Calculated properties

Crystal, System, Functional, Remark, "F 1s core-level binding energy (CLBE, from the surface's pre-adsorption vacuum level, aligned to one measured peak) [eV]"
"aminated m-HfO2(001) (3.8 μ-NH2 nm⁻², 3.8 μ-OH nm⁻²)", "F atom (bonded to Si; one of 2 alike) of intact adsorbed SiF4, coverage 0.95 per nm²", r2SCAN ΔSCF on r2SCAN+rVV10 geometries, "its lab check passed, but had no case like this; the surface is metastable, as it has a lower form", 689.96